First-principles data

optB88-vdW//r²SCAN+rVV10 run on amorphous Si3N4 with 4.3 NH2 and 4.3 NH per nm², reaction [C3H6Cl2Si]H* + RuO4 → [C3H6Cl2Si]ORuO2(OH)* at a full inhibitor layer of trichloro(propyl)silane (bound by Si(nPr)Cl3 + H* → SiC3H7Cl2* + HCl; 2.6 per nm²), less one molecule per cell,, 1.16 nm² cell (remark: not checked against measurements; from a constrained structure, not a true saddle; its edge-sharing tetrahedra may be unusually reactive; one patch of a glass that a learned potential made; the slab has a lower form) finished: E_TS relative to the separated reactants = 0.34 eV, activation energy from the adsorbed state = 0.96 eV
r²SCAN+rVV10 run on a-HfO2 (6.7 OH/nm²), reaction [C4H9S]* + Hf(MeCp)2Me2 → Me* + [C4H9S]Hf(MeCp)2Me (Hf(MeCp)2Me2 = dimethylbis(methylcyclopentadienyl)hafnium) at a full inhibitor layer of butanethiol (bound by BuSH + OH* → C4H9S* + H2O; 3.3 per nm²), less one molecule per cell,, lateral cell area: 1.19 nm² (remark: not checked against measurements; one patch of a glass that a learned potential made) finished: E_TS relative to the separated reactants = 0.41 eV, activation energy from the adsorbed state = 1.29 eV, reaction energy from the separated reactants to the adsorbed products = 0.42 eV, reaction energy from the separated reactants to the separated products = 1.58 eV
r²SCAN+rVV10 run on amorphous Si40O40N18C10H14 cell representing SiOCN with 11 at.% H, reaction Si-O + H2O → Si-OH + H-O of one molecule with one Si-O bond, at a single typical bond 1.66 Å long, where the attacked Si has 2 Si–O, 1 Si–N and 1 Si–C bonds and the leaving O has 2 O–Si bonds 120° apart (remark: barely checked against measurements; the glass is a bond-switching model; probably about 0.2 eV too low, to judge by coupled cluster on molecules; the attacked bond doesn't fully break) finished: ΔE‡ (relative to the separated gas molecule and glass) = 1.48 eV, activation barrier ΔE‡ referenced to the molecule's most stable precursor state at the bond = 2.00 eV
optB88-vdW//r²SCAN+rVV10 run on dried amorphous SiO2 surface exposing strained Si sites (free OH density 1.4 nm⁻²), reaction [C2H6N]* + MoO2Cl2 → Cl* + [C2H6N]MoO2Cl at a full inhibitor layer of (dimethylamino)trimethylsilane (bound by SiMe3(NMe2) → SiC3H9* + C2H6N*; 0.7 per nm²), lateral cell area: 1.45 nm² (remark: not checked against measurements; one patch of a glass that a learned potential made; the slab has a lower form) finished: E_TS relative to the separated reactants = 1.07 eV, activation energy from the adsorbed state = 2.07 eV, reaction energy from the separated reactants to the adsorbed products = -0.84 eV, reaction energy from the separated reactants to the separated products = 0.10 eV